Computed values

At the r2SCAN+rVV10 level, Mo3WO12 (Cm) shows a mean distance from Mo to its 4 nearest neighbours of 1.830 Å and a mean distance from W to its 4 nearest neighbours of 1.843 Å.